With ωB97M-V/SMD//B3LYP-D4, we obtain for the fourth transition state in the aqueous cleavage of the B-N bond of B(NH2)(OH)-NHB(NH2)2 (a cluster model of boron nitride) by water (helped by H3PO4) (3 further explicit waters, etchant at 1 mol/L, associative path; at this point: B-N breaks) a B–N(leaving group) Wiberg bond index of 0.17, an IAO atomic charge at the B centre of 0.91 e and a leaving N atom charge (IAO) of -0.81 e.